Calculated properties

gold monosulfide (space group C2/m), electrons as charge carriers; HSE06 with spin–orbit coupling; thermoelectric power at room temperature and a carrier density of 1e+18 cm⁻³ -493 uV/K; thermoelectric power at room temperature and a carrier density of 1e+19 cm⁻³ -297 uV/K; thermoelectric power at room temperature and a carrier density of 1e+20 cm⁻³ -116 uV/K; thermoelectric power at room temperature and a carrier density of 1e+21 cm⁻³ -27 uV/K
ScNbIr2Sb2 (space group Pmn21), p-type carriers; r2SCAN with spin–orbit coupling (remark: The undoped crystal's own electrons and holes change the coefficient by 10 μV/K or more up to 10¹⁸ per cm³ at 600 K and up to 10¹⁹ at 900 K, and the second set's often at heavier doping and lower temperature too. Those values, of which some even have their sign reversed, hang on the gap, and on giving electrons and holes the same relaxation time. HSE06 gives these bands a gap of 0.94 eV); thermoelectric power at 900 K and a carrier density of 1e+18 cm⁻³ -20 uV/K; thermoelectric power at 900 K and a carrier density of 1e+19 cm⁻³ 247 uV/K; thermoelectric power at 900 K and a carrier density of 1e+20 cm⁻³ 236 uV/K; thermoelectric power at 900 K and a carrier density of 1e+21 cm⁻³ 91 uV/K
GePS (space group Pnna), at 300 K; r2SCAN+rVV10; median phonon group velocity (heat-carrying modes, minimum-κ direction) 1.3 km s⁻¹; median phonon lifetime (heat-carrying modes, minimum-κ direction) 44 ps
BaLa(BO3)2 (space group C2/c); r2SCAN meta-GGA (remark: without LO-TO splitting); highest phonon wavenumber at q = 0 (without LO–TO splitting) 1244 cm^-1
SnTa3S6 (space group P63/mcm); r2SCAN meta-GGA; cell volume per atom 21.2 A^3/atom
Cs2LiScI6 (space group P-3m1), electrons as charge carriers; HSE06 with spin–orbit coupling; thermoelectric power at 900 K and a carrier density of 1e+18 cm⁻³ -759 uV/K; thermoelectric power at 900 K and a carrier density of 1e+19 cm⁻³ -561 uV/K; thermoelectric power at 900 K and a carrier density of 1e+20 cm⁻³ -364 uV/K; thermoelectric power at 900 K and a carrier density of 1e+21 cm⁻³ -174 uV/K
BaMgAs2 (space group Fmm2), holes; r2SCAN with spin–orbit coupling (remark: The undoped crystal's own electrons and holes change the coefficient by 10 μV/K or more up to 10²⁰ per cm³ at 300 K, up to 10²¹ at 600 K and up to 10²¹ at 900 K, and the second set's often at heavier doping and lower temperature too. Those values, of which some even have their sign reversed, hang on the gap, and on giving electrons and holes the same relaxation time. r2SCAN usually makes a gap too narrow. HSE06 gives these bands a gap of 0.12 eV); thermoelectric power at 900 K and a carrier density of 1e+18 cm⁻³ -106 uV/K; thermoelectric power at 900 K and a carrier density of 1e+19 cm⁻³ -106 uV/K; thermoelectric power at 900 K and a carrier density of 1e+20 cm⁻³ -104 uV/K; thermoelectric power at 900 K and a carrier density of 1e+21 cm⁻³ 54 uV/K
La2ZrS5 (space group Pnma); r2SCAN meta-GGA; u_rms(S) along a at 298 K 0.095 Å; rms vibrational amplitude of S in the b direction at 298 K 0.083 Å; S c-axis RMS displacement at 298 K 0.086 Å
olivine-type LiInGeO4, electrons as charge carriers; HSE06 with spin–orbit coupling; thermoelectric power at room temperature and a carrier density of 1e+18 cm⁻³ -357 uV/K; thermoelectric power at room temperature and a carrier density of 1e+19 cm⁻³ -171 uV/K; thermoelectric power at room temperature and a carrier density of 1e+20 cm⁻³ -48 uV/K
3R β-CuSCN (space group R3m); r2SCAN meta-GGA; a-axis CTE at room temperature 23.0 ppm/°C; b-axis CTE at room temperature 23.0 ppm/°C; linear thermal expansion coefficient along the c axis at room temperature -5.8 ppm/°C
uranyl dichloride (space group Pnma), at 300 K; r2SCAN meta-GGA; median free path of the heat carriers 12 nm; median phonon group velocity (heat-carrying modes) 1.7 km s⁻¹; thermal-conductivity-weighted median phonon lifetime 7.8 ps
CaY2ZrO6 (space group R3), at 600 K; r2SCAN meta-GGA; frequency ω at which the normalized cumulative κL of 100 nm grains reaches 50% 78 cm^-1; frequency ω at which the normalized cumulative κL of 100 nm grains reaches 90% 206 cm^-1
Sr3GeO (space group Imma), p-type carriers; HSE06 with spin–orbit coupling; thermoelectric power at 600 K and a carrier density of 1e+18 cm⁻³ 463 uV/K; thermoelectric power at 600 K and a carrier density of 1e+19 cm⁻³ 281 uV/K; thermoelectric power at 600 K and a carrier density of 1e+20 cm⁻³ 137 uV/K; thermoelectric power at 600 K and a carrier density of 1e+21 cm⁻³ 51 uV/K
MgInGaTe4 (space group I-4), p-type carriers; HSE06 with spin–orbit coupling; thermoelectric power at 900 K and a carrier density of 1e+18 cm⁻³ 641 uV/K; thermoelectric power at 900 K and a carrier density of 1e+19 cm⁻³ 443 uV/K; thermoelectric power at 900 K and a carrier density of 1e+20 cm⁻³ 252 uV/K; thermoelectric power at 900 K and a carrier density of 1e+21 cm⁻³ 100 uV/K
GaAlTeO6 (space group P42nm); r2SCAN meta-GGA (remark: signs depend on the cell's orientation); electronic term of the EO tensor element r33 0.15 pm/V; electronic term of the EO tensor element r13 -0.10 pm/V; electronic term of the EO tensor element r51 -0.09 pm/V
Ca2Ga2GeO7 (space group P21); r2SCAN meta-GGA; electron polaron coupling constant α 2.92; binding energy of the electron polaron 136 meV; m*_pol (electron) 0.74 m0; αh 10.7; effective LO phonon energy ħω_LO 45 meV
CsHoSiS4 (space group P212121); r2SCAN+rVV10 and r2SCAN; main Raman peak position 408 cm^-1; area fraction of the most intense Raman line in per cent 39; scattering efficiency of the strongest Raman line 340 ×10⁻⁹ per cm per sr; differential Raman cross section per unit volume summed over all lines 870 ×10⁻⁹ per cm per sr; average electronic permittivity εel 4.33
BaAgF5 (space group P-1), holes; HSE06 with spin–orbit coupling; maximum S²σ/τ at room temperature 15 ×10¹⁰ W/(m K² s); maximum S²σ/τ at 600 K 15 ×10¹⁰ W/(m K² s); maximum S²σ/τ at 900 K 13 ×10¹⁰ W/(m K² s)
AgMg2AlS4 (space group I-42m); r2SCAN meta-GGA (remark: signs depend on the cell's orientation); Pockels tensor component r63 0.65 pm/V; Pockels tensor component r41 0.51 pm/V
Pb3(SeO3)2I2 (space group C2/c); r2SCAN meta-GGA; largest ωLO among the polar modes 825 cm^-1
BiSc3(BO3)4 (space group R32); r2SCAN meta-GGA; average electronic permittivity εel 3.83
ordered BiSbTe1.5Se1.5 (space group R3m); r2SCAN+rVV10 and r2SCAN (remark: signs depend on the cell's orientation); piezoelectric modulus d15 22.6 pC/N; piezoelectric modulus d22 5.1 pC/N; piezoelectric modulus d31 -1.7 pC/N; piezoelectric modulus d33 14.3 pC/N
LiOH·H2O (space group C2/m), p-type carriers; HSE06 with spin–orbit coupling; maximum S²σ/τ at room temperature 24 ×10¹⁰ W/(m K² s); maximum S²σ/τ at 600 K 35 ×10¹⁰ W/(m K² s); maximum S²σ/τ at 900 K 38 ×10¹⁰ W/(m K² s)
DyCo2Si2 (space group I4/mmm); r2SCAN meta-GGA; average on-site IFC (Dy) 134 N/m; average on-site IFC (Co) 224 N/m; average on-site IFC (Si) 213 N/m
Na2CdSn (space group P63/mmc), p-type carriers; r2SCAN with spin–orbit coupling (remark: The undoped crystal's own electrons and holes change the coefficient by 10 μV/K or more up to 10²⁰ per cm³ at 300 K, up to 10²⁰ at 600 K and up to 10²⁰ at 900 K, and the second set's often at heavier doping and lower temperature too. Those values, of which some even have their sign reversed, hang on the overlap, and on giving electrons and holes the same relaxation time. r2SCAN can close a real gap. HSE06 gives these bands no gap); thermoelectric power at 600 K and a carrier density of 1e+18 cm⁻³ 2 uV/K; thermoelectric power at 600 K and a carrier density of 1e+19 cm⁻³ 4 uV/K; thermoelectric power at 600 K and a carrier density of 1e+20 cm⁻³ 23 uV/K; thermoelectric power at 600 K and a carrier density of 1e+21 cm⁻³ 53 uV/K
Sr3In5 (space group Cmcm), electrons as charge carriers; HSE06 with spin–orbit coupling; thermoelectric power at room temperature and a carrier density of 1e+18 cm⁻³ 5 uV/K; thermoelectric power at room temperature and a carrier density of 1e+19 cm⁻³ 5 uV/K; thermoelectric power at room temperature and a carrier density of 1e+20 cm⁻³ 6 uV/K; thermoelectric power at room temperature and a carrier density of 1e+21 cm⁻³ 13 uV/K
Pd3PtS4 (space group P42/m), p-type carriers; r2SCAN with spin–orbit coupling (remark: The undoped crystal's own electrons and holes change the coefficient by 10 μV/K or more up to 10¹⁹ per cm³ at 300 K, up to 10²⁰ at 600 K and up to 10²⁰ at 900 K, and the second set's often at heavier doping and lower temperature too. Those values, of which some even have their sign reversed, hang on the gap, and on giving electrons and holes the same relaxation time. r2SCAN usually makes a gap too narrow. HSE06 gives these bands a gap of 0.76 eV); thermoelectric power at 900 K and a carrier density of 1e+18 cm⁻³ -44 uV/K; thermoelectric power at 900 K and a carrier density of 1e+19 cm⁻³ -36 uV/K; thermoelectric power at 900 K and a carrier density of 1e+20 cm⁻³ 43 uV/K; thermoelectric power at 900 K and a carrier density of 1e+21 cm⁻³ 111 uV/K
Sr5P8 (space group C2/m), at 300 K; r2SCAN+rVV10; cubic anharmonic force as a percentage of the harmonic force at classical thermal displacements 18; four-phonon share of heat-carrying phonon scattering in per cent 13; 100 × κC/(κP + κC) 5
maricite-type AgMnVO4; r2SCAN+U; average Ag vibrational frequency ωav 85 cm^-1; average Mn vibrational frequency ωav 167 cm^-1; average V vibrational frequency ωav 396 cm^-1; average O vibrational frequency ωav 406 cm^-1
BiFe2ScO6 (space group R3), at 600 K; r2SCAN+U; cubic anharmonic force as a percentage of the harmonic force at classical thermal displacements 22; four-phonon share of heat-carrying phonon scattering in per cent 14; 100 × κC/(κP + κC) 35
K2V3O8 (space group P4bm); r2SCAN+U and HSE06; single-crystal elastic constant C11 122 GPa; single-crystal elastic constant C12 60.6 GPa; single-crystal elastic constant C13 21.5 GPa; single-crystal elastic constant C33 30.8 GPa; single-crystal elastic constant C44 9.2 GPa; single-crystal elastic constant C66 41.9 GPa
Ca2Mo3O8 (space group P-1), at 300 K; r2SCAN+U; frequency ω at which the normalized cumulative κL of 100 nm grains reaches 50% 88 cm^-1; frequency ω at which the normalized cumulative κL of 100 nm grains reaches 90% 224 cm^-1